Simulation summary

At the HSE06 level, the Re_Al defect in ordered In0.25Al0.75P in P-43m (an ordered alloy) shows a nearest-neighbour Re–P distance, charge state -1 of 2.32 Å and an off-center displacement of Re (charge state -1) of 0.04 Å.